At the r2SCAN+rVV10//rev-vdW-DF2 level, the reaction Ir(CH2CHCHCH2)(Cp)* → Ir(CH2CHCCH2)(Cp)* + H* on Ir(211) precovered with 7.7 O per nm² (1.82 nm² cell) (remark: the same calculation in rev-vdW-DF2 missed its lab check on clean surfaces' barriers; the barrier may be too high, as the path starts above the reactants' lowest state; the clean surface was searched harder than the layer; it binds differently on the clean surface) shows a change in transition-state energy from the clean surface, with both energies relative to the gas of 3.18 eV.
According to RPBE//rev-vdW-DF2, the reaction HCOOH* → HCO* + OH* on Ru(0001) precovered with 1.3 chd per nm² (1.59 nm² cell, chd: 1,3-cyclohexadiene) (remark: the search may have missed a lower arrangement of the layer; the clean surface's cell may differ in width) has a change in transition-state energy from the clean surface, with both energies relative to the gas of 0.11 eV.
According to rev-vdW-DF2, the reaction HCHO* → CH2* + O* on Mo(110) precovered with 1.7 PhEt per nm² (1.75 nm² cell, PhEt: ethylbenzene) (remark: this method missed its lab check on clean surfaces' barriers; the search may have missed a lower arrangement of the layer; the clean surface's cell may differ in width) has a change in transition-state energy from the clean surface, with both energies relative to the gas of 0.05 eV.